Simulation summary

C2H5* + O* → CH3CH* + OH* on Ru(10-11)
functional: optB88-vdW//rev-vdW-DF2
remark: the same calculation in rev-vdW-DF2 missed its lab check
Ea relative to separately adsorbed reactants: 1.27 eV

α-cristobalite SiO2(101) with 4.9 single silanols per nm², Al atom (in CH5AlN; bonded to N and C, and to 2 O of the surface) of the adsorbed product of the step O-AlMe2* + NH3 → O-AlMe(NH2)* + CH4 (earlier: AlMe3 monomer binds at O-H and loses Me as CH4), coverage 0.61 per nm²
functional: PBEsol ΔSCF on r2SCAN+rVV10 geometries
remark: its lab check passed, but had no case like this; its calibration, in a metal, may not carry over; the product may have lower forms
Al 2p3/2 binding energy (referenced to the vacuum level of the adsorbate-free surface, calibrated to one measured line): 79.35 eV